First-principles data

lone CH4 molecule on free-standing 2D h-BN with an 16-atom vacancy of four rings in a pyrene arrangement, the pore rim of 10 atoms each carrying one H, transition state for passage through the defect, whose two faces differ after relaxation, one taken as the upper by r2SCAN+rVV10 (remark: the top lies outside the opening, and another way may avoid it) → maximum guest harmonic frequency in the rigid-sheet approximation 3144 cm^-1, 2nd highest harmonic wavenumber of the guest with the sheet frozen 3138 cm^-1, wavenumber of the guest's 3rd highest vibration in the harmonic approximation (sheet immobilized) 3135 cm^-1, guest harmonic frequency ω (4th highest mode, fixed sheet) 3029 cm^-1, guest harmonic frequency ω (5th highest mode, fixed sheet) 1548 cm^-1, guest harmonic frequency ω (6th highest mode, fixed sheet) 1545 cm^-1